DFT results

compound & symmetry & case & theory & remark & result \\
\hline
In$_{3}$AuRh$_{2}$Y$_{3}$ & No. 189 & Cd$_\text{In}$, with 16.7% cadmium & WC & - & electronic density of states near the Fermi level (within about 0.4 eV) 0.614 states/eV per atom \\
VInCaF$_{6}$ & No. 149 & Ca$_\text{i}$ (q = 0), 27-atom host supercell & PBEsol+DMFT & - & long-time d-shell moment in the paramagnet (maximum over sites) 2.954 μB; maximum short-time (τ = 0) d-shell moment 2.998 μB \\
BiNiLa & No. 216 & V$_\text{Bi}$ (q = 0), 24-atom host supercell & DFT (r2SCAN) & - & largest local spin magnetic moment μ$_{spin}$ 0.037 μB \\
Cu$_{4}$Au(110) surface & No. 87 & 8.3 Å slab & DFT (LDA) & doubtful & electronic density of states near the Fermi level (within about 0.2 eV) 0.334 states/eV per atom \\
wadsleyite (Mg2SiO4) & Imma & As substituting for Si, 1 in 4 & hybrid DFT (HSE06) & - & lattice constant a 5.696 Å; lattice parameter b 11.77 Å; length of lattice vector c 8.252 Å; doped-site bond distance d$_{avg}$, averaged over the 4 nearest neighbours 1.839 Å; change in cell volume per atom 2.965 % \\
CoIr$_{2}$Mo & No. 139 & - & PBEsol+DMFT & - & long-time d-shell moment in the paramagnet (maximum over sites) 0.592 μB; maximum short-time (τ = 0) d-shell moment 1.748 μB \\
GaAl3As4 & I-42m & Cd substituting for Al (site 1 of 2), 1 in 12 & optB88-vdW & doubtful & total spin moment m$_{s}$ of the cell 0.001 μB; largest local spin magnetic moment μ$_{spin}$ 0.000 μB \\
Cu$_{2}$La & - & slab cut parallel to the (110) plane, thickness ~13 Å, Au replacing the outermost Cu atoms & BEEF-vdW & - & work function 3.6 eV \\
KAs(001) surface & No. 19 & 5.8 Å slab & DFT (r2SCAN) & - & surface energy 0.2 J/m2 \\
AlFeCr$_{2}$ & No. 216 & - & WC & doubtful: it includes the strain energy of another functional's geometry & formation energy from the elements 0.0 eV/atom \\
Hf2TiPd2Ni2Sb4 & P1 & Ag substituting for Ni (site 1 of 2), 1 in 6 & r²SCAN-L & - & electronic density of states near the Fermi level (within about 0.4 eV) 0.414 states/eV per atom \\
CdSn$_{2}$SeTe$_{2}$ & No. 5 & - & HSE03 & - & cell volume per atom 29 A^3/atom \\
MoSSe & No. 160 & - & r²SCAN+D3(BJ) & - & cell volume per atom 19 A^3/atom \\
AlPd$_{14}$Nb & No. 123 & V$_\text{Pd}$ (q = 0) (site 2 of 5), 32-atom host supercell & DFT (PBEsol) & - & electronic density of states near the Fermi level (within about 0.4 eV) 1.020 states/eV per atom \\
Ta$_{2}$ScK$_{3}$O$_{9}$ & No. 164 & - & DFT (PBEsol) & - & C33 236.8 GPa; C44 106.5 GPa; Poisson's ratio (Voigt–Reuss–Hill average) 0.260 \\
HfTa2Nb2C5 & R-3m & - & r²SCAN+D3(BJ) & - & electronic density of states near the Fermi level (within about 0.4 eV) 0.278 states/eV per atom \\
AlAu$_{4}$Y$_{5}$(101) surface & No. 123 & 13.9 Å slab & r²SCAN+SOC & - & computed bandgap energy 0.0 eV \\
Ti$_{3}$Ta$_{2}$C$_{5}$ & No. 166 & N$_\text{C}$ (next to 6 Ti), substitution level 1/20 & DFT (PBEsol) & - & electronic density of states near the Fermi level (within about 0.4 eV) 0.277 states/eV per atom \\
CoNbGe(001) surface & No. 62 & 7.1 Å slab & DFT (r2SCAN) & - & surface energy 2.8 J/m2 \\
monoclinic GeBiSbTe4 & P2 & neutral Sb interstitial, 28-site supercell & DFT (r2SCAN) & - & computed energy gap between occupied and unoccupied states 0.000 eV \\
Bi$_{2}$Pd$_{2}$Sr & No. 2 & V$_\text{Pd}$ (q = 0) (9-fold site), 30-atom simulation cell, with respect to the elemental phases & r²SCAN+D3(BJ) & - & defect formation enthalpy ΔH$_{f}$ 0.9 eV \\
AgAu$_{4}$Mn(101) surface & No. 123 & 9.4 Å slab & DFT (PBEsol) & not the ground state & largest local spin magnetic moment μ$_{spin}$ 4.038 μB \\
Ti4TaV3Si8 & Pmm2 & neutral V-on-Ti antisite (site 4 of 4), 32-atom cell, from the pure elements & rev-vdW-DF2 & doubtful: it includes the strain energy of another functional's geometry & defect formation enthalpy ΔH$_{f}$ 0.5 eV \\
In$_{2}$Hf & No. 141 & - & DFT (PBEsol) & without LO-TO splitting & maximum zone-center phonon frequency (no LO-TO splitting) 171 cm^-1 \\